Simulation summary

Task: estimate the r2SCAN result for BiPd14Ca in No. 123.
Answer: bare conduction-electron plasma energy Ep 3.15 eV, minimum principal-axis bare plasma energy ħω_p,min 2.75 eV, Q_LSP (−ε′/ε″) at 633 nm 0.54, total solar absorptance of an opaque surface 33 %, luminous transmittance T_lum for a 10 nm thin film 25 % and spectral width of the indefinite-permittivity range 0.00 eV

Q: What does r2SCAN give for RhHgTeO6 in No. 15?
A: The formation energy from the elements is -0.8 eV per atom.

Q: What does r2SCAN give for Ca4MgRh in C2/c?
A: The ρλ product along the least favorable axis is 25.9 ×10⁻¹⁶ Ω m².

Q: What does r2SCAN give for K3Zr(SO4)F5·H2O in No. 14?
A: The ΔE_hull is 2 meV atom⁻¹, the atomization energy per atom is 4.64 eV per atom and the D_calc is 2.85 g/cm³.

Task: estimate the r2SCAN result for GaRh6Fe in No. 12.
Answer: Ga 4p PDOS per atom integrated over occupied states 2.2 and EF-referenced center of mass of the occupied Ga 4p partial DOS -4.13 eV

Task: estimate the r2SCAN result for MnCr3 in No. 71.
Answer: L* (CIELAB colour) 70, redness (a*) 3, CIELAB yellow-blue coordinate b* -6 and chroma in the CIE L*a*b* colour space 7

Task: estimate the r2SCAN+rVV10 result for BiSr2Br in No. 166.
Answer: ΔE(VB1–VB2) 0.00 eV

Q: What does r2SCAN give for CaLaN4 in C2?
A: The Bader partial charge averaged over Ca sites is 1.51 e, the Bader partial charge averaged over La sites is 1.76 e and the Bader partial charge averaged over N sites is -0.82 e.

Q: What does r2SCAN give for TlLa3 in No. 221?
A: The main component Vzz of the EFG tensor at La is 13.9 ×10²¹ V/m², the (Vxx − Vyy)/Vzz at the La site is 0.00, the absolute value of the nuclear quadrupole coupling constant of lanthanum is 69.5 MHz, the max. NQR freq. (La) is 14.9 MHz and the main component Vzz of the EFG tensor at Tl is 0.00 ×10²¹ V/m².

Task: estimate the r2SCAN result for Ni3Co in No. 166.
Answer: elastic modulus c11 413 GPa, elastic modulus c12 152 GPa, elastic modulus c13 113 GPa, elastic modulus c33 424 GPa, elastic modulus c44 86.1 GPa and elastic modulus c14 39.6 GPa

Task: estimate the r2SCAN result for LaPd4ZnAl2 in R-3m.
Answer: computed band-gap energy 0.0 eV

Task: estimate the r2SCAN result for Nb6Mo5Ge in Immm.
Answer: bare conduction-electron plasma energy Ep 4.08 eV, minimum principal-axis bare plasma energy ħω_p,min 3.87 eV, lowest plasmon energy 15.27 eV, Q_LSP (−ε′/ε″) at 633 nm 0.02, total solar absorptance of an opaque surface 36 % and luminous transmittance T_lum for a 10 nm thin film 13 %

Task: estimate the r2SCAN+rVV10 result for PtBa4I4 in No. 12.
Answer: formation energy from the elements -1.6 eV per atom

Task: estimate the r2SCAN+rVV10 result for C2H4AgN5O5 in No. 9.
Answer: Ag 4d PDOS per atom integrated over occupied states 9.9, occupied Ag 4d band centre relative to the VBM -1.21 eV, C 2p PDOS per atom integrated over occupied states 1.7, occupied C 2p band centre relative to the VBM -7.20 eV, O 2p PDOS per atom integrated over occupied states 4.6 and occupied O 2p band centre relative to the VBM -3.85 eV

Task: estimate the r2SCAN result for the 193Ir Mössbauer parameters of Ir9La2Sr in No. 166.
Answer: average Mössbauer isomer shift (IS) referenced to iridium metal 0.97 mm/s

Q: What does r2SCAN give for Pt6Rh5Mn in No. 71?
A: The DOS at EF is 1.17 per eV per atom.